First-principles data

The reaction GeCl4(g) → GeCl3* + Cl* (dissociative adsorption) at two bonded surface atoms (bare Si and bare Si) on Si(110) surface with its remaining dangling bonds terminated by H (surface supercell of 1.25 nm²) was studied in HSE06-D3(BJ)//r2SCAN+rVV10 with a CCSD(T) cluster correction (remark: not checked against measurements), where its adsorption energy of the reactant before it reacts (negative values mean binding) equals -0.46 eV and its reaction energy from separated reactants to product equals -3.06 eV.
Within r²SCAN, F trapped at a vacancy of Si in Pd2Si (palladium silicide) in P-62m (the lowest of the inequivalent Si sites, F next to 1 Si, host Si displaced off the lattice sites, including the vacancy's formation, F taken from F2 gas, removed Si referred to the pure element) (remark: not checked against measurements) is found to have an E_sol (no ZPE) of 0.31 eV and a heat of solution with zero-point correction of 0.32 eV.
Ru(Me-amd) adsorbed on Ru(0001) (Me-amd: N,N'-dimethylacetamidinate) was studied in optB88-vdW//rev-vdW-DF2 (remark: the same calculation in rev-vdW-DF2 missed its lab check), where its formation energy taking Ru(s), CH4(g), NH3(g) and H2(g) as the reference states equals 3.93 eV.
An O atom (bonded to 2 Ga and 1 Zn; 2.88 Å from the defect) at an O vacancy holding one H (charge +1; as H on metal; the missing O was bonded to 3 Ga; nearest metals Ga at 2.0 Å, Ga at 2.4 Å, Ga at 2.5 Å, Ga at 3.1 Å and Zn at 3.5 Å) in amorphous Ga-Zn mixed oxide with a molar Ga-to-Zn ratio of 5:1 was studied in LAK on r2SCAN geometries (remark: such values missed their lab check; a learned potential made the glass), where its ¹⁷O NMR quadrupolar coupling parameter C_Q equals 4.82 MHz.
a substitutional nitrogen impurity (N_O) in amorphous InGaZnO4 prepared by melt quenching at 270 K/ps (oxygen position formerly bound to gallium (1.89 Å) and zinc (2.04, 2.04, 2.10 Å), electron chemical potential at the CBM, atomic references ½N2 and ½O2) was studied in HSE06 (relaxed in HSE06) (remark: a learned potential made the glass; not checked against measurements, and a related check on crystals missed; one site in one model; may include the glass's own relaxation), where its energy required to form the defect in charge state +1 equals 5.41 eV, its energy required to form the defect in charge state 0 equals 4.93 eV and its energy required to form the defect in charge state -1 equals 4.01 eV.
Within r²SCAN, a molybdenum substitutional in Cu (copper) in Fm-3m (remark: not checked against measurements) is found to have a solution energy of Mo relative to bulk Mo of 1.91 eV.
the aqueous cleavage of the P-O bond of PO(OH)2-OSi(OH)3 (a cluster model of phosphosilicate glass) by F⁻ (3 extra explicit H2O, [etchant] = 1 M, associative pathway) was studied in LC-ωPBE-D3(BJ)/SMD//B3LYP-D4 (remark: this method missed its lab check), where its effective activation Gibbs energy at 25 °C (maximum rise above the lowest preceding minimum, reactants included) equals 116.4 kJ mol⁻¹ and its log10(k_Eyring/s⁻¹) per bond at 25 °C with 1 mol/L etchant equals -7.6.
Within one-shot HSE06 on r2SCAN+rVV10 orbitals and geometries, a free-standing (001) film of 8 cation layers cut from β (C2/m) Ga2O3 (indexed on a 12.2 × 3.0 × 5.8 Å cell, bare) (remark: this method missed its lab check; the k-mesh can miss a band edge) is found to have an ionization energy from the bulk VBM averaged over both surfaces of 10.55 eV.